{"formula": "reaction Ru(acac)2(CO)2* + O* → Ru(acac)(CO)2* + CH3C(O)2CHC(CH3)O* on Ru(10-15)", "case": "acac: acetylacetonate", "xc": "optB88-vdW//rev-vdW-DF2", "remark": "this method puts whole depositions too far uphill", "reaction energy with each species adsorbed separately [eV]": -1.74}
{"formula": "CH3N(CH2)CH2CN(CH3)CH3(ads) → CH3N(CH)CH2CN(CH3)CH3(ads) + H(ads) on the Ni(111) surface", "xc": "rev-vdW-DF2", "remark": "this method missed its lab check", "activation barrier relative to the adsorbed reactant [eV]": 0.62}
{"formula": "the reaction H2O* + F* → HF* + OH* on Ir(111)", "xc": "harmonic transition-state theory on optB88-vdW//rev-vdW-DF2", "remark": "the same calculation in rev-vdW-DF2 missed its lab check on barriers; the saddle is only one stage's, and another may be higher; DFT didn't follow the whole path", "common logarithm of the rate constant of the forward reaction in s⁻¹ per site, at 200 °C and unit coverages": 10.3, "common logarithm of the rate constant of the forward reaction in s⁻¹ per site, at 300 °C and unit coverages": 10.9, "common logarithm of the rate constant of the forward reaction in s⁻¹ per site, at 400 °C and unit coverages": 11.2, "log10 of the site-normalized backward rate constant in s⁻¹ at unit coverages, 300 °C": 12.8}
{"formula": "gaseous CoMe2⁻", "case": "triplet, anion of: dimethylcobalt", "xc": "ωB97X-D3(BJ)", "centre-to-ligand Co–C distance [Å]": 2.020, "bond angle ∠(C–Co–C) [°]": 180}
{"formula": "zinc-blende AlAs", "sg": "F-43m", "case": "vacancy of As, charge +3", "xc": "r2SCAN", "remark": "such values missed their lab check", "mean initial-state As 3d binding energy shift of 12 atoms at 4.1 Å from the defect centre, relative to the pristine crystal [eV]": 1.04}
{"formula": "amorphous gallium zinc oxide with an atomic Ga:Zn ratio of 5:1", "case": "O atom (bonded to 4 Ga; 3.96 Å from the defect) at an O vacancy holding one H (charge +1; as H on metal; the missing O was bonded to 2 Ga and 1 Zn; nearest metals Ga at 1.9 Å, Ga at 2.0 Å, Ga at 3.2 Å, Ga at 3.3 Å and Zn at 3.5 Å)", "xc": "HSE06 on r2SCAN geometries", "remark": "such values missed their lab check; a learned potential made the glass", "nuclear quadrupole coupling constant C_Q of ¹⁷O [MHz]": -2.80}
{"formula": "gaseous BF2I⁻", "case": "doublet, anion of: difluoroiodoborane", "xc": "ωB97X-D3(BJ)", "Hirshfeld partial charge on boron [e]": -0.05, "Hirshfeld partial charge on each fluorine atom [e]": -0.24, "Hirshfeld partial charge on iodine [e]": -0.47, "Hirshfeld Nα − Nβ for the B atom": 0.68, "Hirshfeld spin population ρ_spin of each F": 0.07, "Hirshfeld Nα − Nβ for the I atom": 0.19}
{"formula": "H2O adsorbed on GaAs(100)-(2×2), ending in As-S pairs", "case": "coverage 0.78 per nm², intact", "xc": "r2SCAN+rVV10", "distortion energy of the surface on adsorption [eV]": 0.01, "molecular deformation energy on adsorption [eV]": 0.01, "ΔE_int of the deformed adsorbate and slab [eV]": -0.47, "nonlocal vdW term of the adsorption energy [eV]": -0.11, "ZPE change on adsorption [eV]": 0.05, "highest harmonic ν̃ of the adsorbate [cm^-1]": 3846}
{"formula": "reaction MoCl* → Mo* + Cl* on Mo/Si-terminated tetragonal MoSi2(110)", "xc": "rev-vdW-DF2", "remark": "this method puts whole depositions too far uphill", "reaction energy with each species adsorbed separately [eV]": 0.68}
{"formula": "amorphous MoO3, OH coverage 4.1 nm⁻² (native MoOx model)", "case": "reaction Ru(C6H6)(chd) → Ru(C6H6)* + chd (Ru(C6H6)(chd) = (benzene)(1,3-cyclohexadiene)ruthenium), 1.46 nm² cell, gas at 10 Pa", "xc": "transition-state theory on r2SCAN+rVV10", "remark": "this method missed its lab check on sticking probabilities; a lower path may exist; an upper limit; from a constrained structure, not a true saddle; one patch of a glass that a learned potential made; with estimated vibrations", "log10(r_net / s⁻¹) per site at 150 °C, competing reactions neglected": -10.9, "log10(r_net / s⁻¹) per site at 250 °C, competing reactions neglected": -6.4, "log10(r_net / s⁻¹) per site at 350 °C, competing reactions neglected": -4.2, "log10(r_net / s⁻¹) per site at 450 °C, competing reactions neglected": -3.7}
{"formula": "Mn-doped tetragonal (P42/nmc) Hf0.5Zr0.5O2 with Mn on 3.12% of cation sites and compensating vacancies on 1.56% of O sites", "case": "stress-free, one quasi-random Zr16Hf15MnO63 cell", "xc": "HSE06", "remark": "the same calculation in r2SCAN+rVV10 missed its lab check", "mean static dielectric constant at fixed strain": 63.6, "lowest principal static κ at fixed strain": 19.3, "intermediate principal low-frequency dielectric constant at constant strain, ionic plus electronic": 78.4, "largest principal static dielectric constant at fixed strain": 93.2}
{"formula": "self-trapped holes (a peroxide at charge +2) in amorphous Ga2O3", "case": "charge +2, as a peroxide ion, with O bonded to Ga at 1.96 Å, Ga at 2.07 Å, and O bonded to Ga at 1.91 Å, Ga at 2.02 Å", "xc": "r2SCAN", "remark": "a learned potential made the glass", "d_O–O [Å]": 1.529, "harmonic frequency of the defect's highest localized mode with the host clamped [cm^-1]": 815, "average Bader charge of those O atoms [e]": -0.71}
{"formula": "YPd2O4", "sg": "I4_1/a, No. 88", "case": "r2SCAN structure", "xc": "r2SCAN", "ρ₀λ product along a (constant mean free path approximation) [×10⁻¹⁶ Ω m²]": 18.1, "ρλ along the c axis at constant λ [×10⁻¹⁶ Ω m²]": 932, "resistivity-mean free path product ρλ in the constant-λ approximation (from the orientationally averaged conductivity) [×10⁻¹⁶ Ω m²]": 26.9}
{"formula": "amorphous In-Ga-Zn oxide (In:Ga:Zn = 1:3:2)", "case": "12 In atoms, defect-free, quenched sample 4", "xc": "r2SCAN", "remark": "such values missed their lab check, which had only other elements; a learned potential made the glass", "overall mean magnitude of the ¹¹⁵In NMR quadrupolar coupling C_Q [MHz]": 201, "mean abs(C_Q) of ¹¹⁵In (7 sites, In–O CN = 5) [MHz]": 199, "mean abs(C_Q) of ¹¹⁵In (5 sites, In–O CN = 6) [MHz]": 203}
{"formula": "gas-phase dissociation YCl2(OiPr)⁻ → YCl2⁻ + OiPr", "xc": "ωB97M-V//ωB97X-D3(BJ)", "remark": "not checked against measurements", "dissociation energy D_0 [eV]": 4.55}
{"formula": "H-terminated Si(001)-(2×1)", "case": "reaction H* + H* → H2(g) (recombinative desorption) at the two atoms of one dimer (Si-H and C-H), 2.36 nm² cell", "xc": "r2SCAN+rVV10", "remark": "this method missed its lab check on barriers", "activation energy [eV]": 3.03, "Ea,rev (from adsorbed products) [eV]": 0.78}